DFT results

ωB97X-D3(BJ) predicts that the gas-phase ligand exchange Al(CH3)2Cl + Al(N(CH3)2)3 → Al(N(CH3)2)(CH3)2 + Al(N(CH3)2)2Cl has a length of the new aluminum–nitrogen bond in the first reaction product of 1.78 angstrom, a Mayer bond order of the new Al-N bond in the first product of 1.14, a Hirshfeld charge of Al in the first product of 0.57 e, a new Al–Cl bond length in the second product of 2.10 angstrom, an Al-Cl Mayer BO (bond formed, product 2) of 1.13 and a net charge on Al in the second product from Hirshfeld population analysis of 0.57 e. ωB97X-D3(BJ) predicts that the transition state of the gas-phase ligand exchange Ni(Me-amd)2 + AlH3 → NiH(Me-amd) + AlH2(Me-amd) (triplet path, step 2 of 2; Me-amd: N,N'-dimethylacetamidinate) has a distance between the Al and N atoms that become bonded in the reaction of 1.93 angstrom and an aluminum-nitrogen bond order from Mayer analysis for the bond that the reaction forms of 1.03. B3LYP-D4/C-PCM gives the second saddle point along the reaction path for Al–N bond rupture by HF in water-solvated Al(OH)2(H2O)-NH2 (cluster model for AlN) (3 further explicit waters, etchant at 1 mol/L, a path on which the metal first binds the new group; at this point: Al-N breaks) an Al–N distance to the leaving group of 3.075 angstrom and a magnitude of the imaginary frequency ν‡ of 146 cm-1.